Computed values

According to r²SCAN, WHfO5 (No. 26) has a me* of 1.86 mₑ. At the LDA level, PbZnSeTe (P3m1) shows a me* of 0.31 mₑ. According to PBE, Cs2TeSe2 (Cmc21) (-0.8% uniaxial strain along [010]) has a me* of 0.52 mₑ. According to LDA, TiZrSn2O6 (No. 225) has a me* of 0.23 mₑ. According to r²SCAN, Rb5NaSe3 (P-62m) has a me* of 0.30 mₑ. According to rev-vdW-DF2, HfAl2CaO6 (No. 123) has a me* of 0.56 mₑ. According to PBEsol, TiSi2O6 (No. 5) (at the lattice parameters of Si2GeO6) (remark: doubtful) has a me* of 4.38 mₑ. According to PBE+D3(BJ), WMo3S3Se5 (P3m1) has a me* of 0.53 mₑ. At the PBEsol level, ScLiO2 (No. 62) shows a me* of 1.29 mₑ. According to PBEsol, MnSiN2 (Pna21) (+0.5% biaxial strain in the (010) plane) has a me* of 3.37 mₑ. At the r²SCAN level, VTa3O10 (No. 38) (shear strain of +3% between the [001] and [100] directions) (remark: doubtful) shows a me* of 1.79 mₑ. At the LDA level, Zn2SSe (No. 156) (-0.8% (0001) biaxial strain) shows a me* of 0.13 mₑ.